DFT results

MoNiCu5 (space group Cm) was studied in PET-OMat-S (machine-learned potential) (remark: without LO-TO splitting), where its highest optical phonon frequency at Γ equals 261 1/cm.
tetragonal Ni3Pt4Os (space group I4/mmm) was studied in MACE-MPA-0 (machine-learned potential) (remark: without LO-TO splitting), where its highest optical phonon frequency at Γ equals 216 1/cm.
MgIrLi2 (space group F-43m) was studied in PET-MAD-S 1.6 (machine-learned potential) (remark: without LO-TO splitting), where its highest optical phonon frequency at Γ equals 410 1/cm.
tetragonal AlV2 (space group I4/mmm) was studied in HSE06 (remark: without LO-TO splitting), where its highest optical phonon frequency at Γ equals 355 1/cm.
cubic GaHgIr2 (space group Fm-3m) was studied in vdW-DF-cx (remark: without LO-TO splitting), where its highest optical phonon frequency at Γ equals 182 1/cm.
Within PET-OMAD-S (machine-learned potential), Ta5Pt (space group C2/m) (remark: without LO-TO splitting) is found to have a highest optical phonon frequency at Γ of 183 1/cm.
Within PET-OMAD-S (machine-learned potential), monoclinic Sc4SSe5 (space group C2/m) (remark: without LO-TO splitting) is found to have a highest optical phonon frequency at Γ of 308 1/cm.
Within PET-MAD-S 1.6 (machine-learned potential), trigonal BeCdPb2Se4 (space group P3m1) (remark: without LO-TO splitting) is found to have a highest optical phonon frequency at Γ of 450 1/cm.